| compound | symmetry | method | volume per atom [Å^3/atom] |
|---|---|---|---|
| Li2PdH4 | Cmce | DFT-r2SCAN | 9.6 |